| Crystal | Symmetry | Functional | Remark | Result |
|---|---|---|---|---|
| Mg2ScPaN4 | P2/m, #10 | r2SCAN | - | electron DOS mass m_de 1.9 mₑ; conduction band effective density of states N_c at 300 K 6.4e+19 per cm³; energy separation to the next conduction band 0.82 eV; effective mass of holes 0.96 mₑ; hole density-of-states effective mass 1.0 mₑ; valence band effective density of states N_v at 300 K 2.7e+19 per cm³ |
| Ca2IrGe2 | C2/m, #12 | r2SCAN | - | atomic volume 21.4 Å^3/atom |
| Ca2Pt4ZnSi3 | P-4m2, #115 | r2SCAN | - | ε_1 at 633 nm -9.6; imaginary permittivity ε″ at 633 nm 13 |
| Ti4InSiN2 | P-6m2, #187 | r2SCAN | - | E_f -1.25 eV per atom |
| Ra3In2O5Cl2 | I4/mmm, #139 | r2SCAN | - | E_f -2.44 eV per atom |
| Rb2VPoSe2 | C2/m, #12 | r2SCAN | - | Weiss temperature θ_W -287 K |
| HfZr2Sn2 | P4/mbm, #127 | r2SCAN | - | free-carrier plasma energy without interband screening 3.07 eV; minimum principal-axis bare plasma energy ħω_p,min 2.73 eV; position of the lowest plasmon resonance 16.02 eV; solar absorptivity of the opaque material 49 %; fraction of daylight transmitted by a 10-nm-thick film 29 %; hyperbolic bandwidth 0.00 eV |
| SrY2Ir2 | I4/mmm, #139 | r2SCAN | - | N_4d(E_F) of Sr in states/(eV·Sr atom) 0.13; N_4d(E_F) of Y in states/(eV·Y atom) 0.39; N_5d(E_F) of Ir in states/(eV·Ir atom) 0.14 |
| Ni4AlSi | C2/m | r2SCAN | - | R(450 nm) 40 %; R(550 nm) 50 %; R(633 nm) 57 %; R(650 nm) 58 % |
| La2CuZnSi2 | P-6m2, #187 | r2SCAN | metallic, and in good metals electrons carry most of the heat | electronic thermal conductivity LσT at 300 K (Wiedemann–Franz) 6.1 W/mK; ratio of bulk to shear moduli (K/G) 1.63; longitudinal speed of sound 5.09 km s⁻¹; transverse speed of sound 2.95 km s⁻¹; average sound velocity 3.28 km s⁻¹; Debye temperature 348 K; minimum phonon thermal conductivity 0.78 W/mK |
| Rb2AuI | R-3m | HSE06 | - | calculated E_g^dir 3.54 eV; calculated E_g (with SOC) 3.46 eV; calculated E_g^dir (with SOC) 3.49 eV |
| BeMnSi2O6 | C2/c, #15 | r²SCAN+U | - | Mn 3d orbital occupancy per atom 5.2; occupied Mn 3d band centre relative to the VBM -2.29 eV; Si 3p orbital occupancy per atom 0.9; occupied Si 3p band centre relative to the VBM -5.87 eV; O 2p orbital occupancy per atom 5.2; occupied O 2p band centre relative to the VBM -4.12 eV |